Computed values

| compound | space group | case | functional | remark | thin-film resistivity at 295 K (5 nm thick) [μΩ cm] | thin-film resistivity at 295 K (10 nm thick) [μΩ cm] | thin-film resistivity at 295 K (20 nm thick) [μΩ cm] | thin-film resistivity at 295 K (50 nm thick) [μΩ cm] |
|---|---|---|---|---|---|---|---|---|
| LuAlSi | Cmcm | Fuchs–Sondheimer p = 0, no grain-boundary scattering, averaged over orientations | RPBE + a Boltzmann size-effect model | not checked against measurements; its bulk resistivity comes from a calculation that missed its lab check | 39.9 | 29.6 | 23.9 | 20.5 |